Crystal	Space group	System	Theory	Result
CsPbI2Br	Pmmm	started as Pmmm	PBEsol	lattice constant a 4.541 angstrom; length of lattice vector b 5.804 angstrom; unit-cell edge length c 8.310 angstrom; ρ_calc 5.109 g/cm³; ⟨d_NN⟩ 3.275 angstrom; closest interatomic contact involving lead 2.902 angstrom
rhombohedral sodium niobate	R3c	-	PBEsol	total energy with respect to the Pm3̄m structure -22.51 meV atom⁻¹